Calculated properties

With HSE06 hybrid DFT, we obtain for monoclinic Sn<sub>2</sub>Cu<sub>2</sub>Au<sub>3</sub>Ag (Pm, monoclinic) a density of states within about 0.4 eV of the Fermi energy of 0.266 states/eV per atom.